Computed values

With DFT-r2SCAN, we obtain for a Zr dopant on a La site in Co2RhLa6 (P-31m, No. 162) (1 in 18) a lattice constant a of 7.073 Å, a lattice constant c of 6.606 Å, a mean distance from the doped site to its 3 nearest neighbours of 2.564 Å and a change in volume per atom of -2.317 %.

Calculations on a C dopant on a P site (next to 3 Mo and 3 Ta) in Mo2WTaP4 (P3m1, No. 156) (1 in 16) with DFT-r2SCAN yield a lattice constant a of 3.239 Å, a lattice constant c of 12.78 Å, a mean distance from the doped site to its 6 nearest neighbours of 2.359 Å and a change in volume per atom of -1.667 %.